DFT results

According to r²SCAN, the (20-21) surface of Zr<sub>2</sub>Te [P-62m, No. 189] has a surface energy σ of 0.93 J m⁻².

According to HSE06+SOC, the ZnO/Mg<sub>0.25</sub>Cd<sub>0.1875</sub>Zn<sub>0.5625</sub>O heterojunction, coherently strained to (10−10)-oriented ZnO has an E<sub>c</sub>(Mg<sub>0.25</sub>Cd<sub>0.1875</sub>Zn<sub>0.5625</sub>O) - E<sub>c</sub>(ZnO) of -0.0812 eV, a computed bandgap of ZnO of 2.47 eV and a computed bandgap of Mg<sub>0.25</sub>Cd<sub>0.1875</sub>Zn<sub>0.5625</sub>O of 2.59 eV.

At the r²SCAN+rVV10 with HSE06 band edges level, cubic GaAs(110) grown on tetragonal Sm<sub>2</sub>O<sub>2</sub>Te(103) (remark: 4f levels left out) shows an E<sub>v</sub>(GaAs) - E<sub>v</sub>(Sm<sub>2</sub>O<sub>2</sub>Te) of 0.334 eV and an E<sub>c</sub>(GaAs) - E<sub>c</sub>(Sm<sub>2</sub>O<sub>2</sub>Te) of -0.385 eV.

At the r²SCAN+rVV10 level, a hexagonal Hf(10-10)/cubic BN(110) stack (remark: this method failed a lab check: work of separation) shows an interfacial work of separation of 2.62 J m⁻².

At the r²SCAN+rVV10 with HSE06 band edges level, cubic Al(111) deposited on tetragonal MgTa<sub>2</sub>O<sub>6</sub>(101), coincidence cell 2 (remark: this method failed a lab check: a barrier's change between two metals on one substrate) shows an n-type Schottky barrier height of 0.407 eV and a p-type Schottky barrier height of 4.04 eV.

According to r²SCAN+rVV10, a W(111) [Im-3m]/cubic Cu(111) stack has an interfacial work of separation of 3.80 J m⁻², a shortest nearest-neighbour distance across the interface of 2.39 Å and a work function difference (W minus Cu) of -0.646 eV.

According to HSE, Ga<sub>4</sub>Tl<sub>2</sub>O<sub>9</sub> [P6<sub>3</sub>/mcm, No. 193] has a computed E<sub>g</sub> of 2.14 eV.

At the HSE06+SOC level, the In<sub>0.1875</sub>Ga<sub>0.8125</sub>Sb/In<sub>0.4375</sub>Al<sub>0.5625</sub>As<sub>0.5</sub>Sb<sub>0.5</sub> heterojunction, coherently strained to (001)-oriented GaSb shows an E<sub>c</sub>(In<sub>0.4375</sub>Al<sub>0.5625</sub>As<sub>0.5</sub>Sb<sub>0.5</sub>) - E<sub>c</sub>(In<sub>0.1875</sub>Ga<sub>0.8125</sub>Sb) of 0.122 eV, an E<sub>v</sub>(In<sub>0.1875</sub>Ga<sub>0.8125</sub>Sb) - E<sub>v</sub>(In<sub>0.4375</sub>Al<sub>0.5625</sub>As<sub>0.5</sub>Sb<sub>0.5</sub>) of 0.570 eV, a computed bandgap of In<sub>0.1875</sub>Ga<sub>0.8125</sub>Sb of 0.425 eV and a computed bandgap of In<sub>0.4375</sub>Al<sub>0.5625</sub>As<sub>0.5</sub>Sb<sub>0.5</sub> of 1.12 eV.

At the r²SCAN+rVV10 level, a cubic Sr<sub>3</sub>SnO(111)/tetragonal MnPt(110) stack shows an interfacial work of separation of 2.39 J m⁻², a shortest nearest-neighbour distance across the interface of 2.70 Å and a work function difference (Sr<sub>3</sub>SnO minus MnPt) of -1.58 eV.

At the r²SCAN+rVV10 with HSE06 band edges level, cubic NaF(100) grown on hexagonal MoTe<sub>2</sub>(0001) shows an E<sub>v</sub>(NaF) - E<sub>v</sub>(MoTe<sub>2</sub>) of -3.11 eV and an E<sub>c</sub>(NaF) - E<sub>c</sub>(MoTe<sub>2</sub>) of 4.52 eV.

At the r²SCAN+rVV10 with HSE06 band edges level, cubic CuI(110) grown on cubic TlCl(110) shows an E<sub>v</sub>(CuI) - E<sub>v</sub>(TlCl) of 1.07 eV and an E<sub>c</sub>(CuI) - E<sub>c</sub>(TlCl) of 1.37 eV.

At the r²SCAN+rVV10 level, monolayer GaTe on ZrSiSe shows a rigid work of separation of 0.280 J m⁻², an interfacial spacing of 3.40 Å, a WF of the contact of 4.91 eV and a sheet-induced vacuum level shift of -0.0640 eV.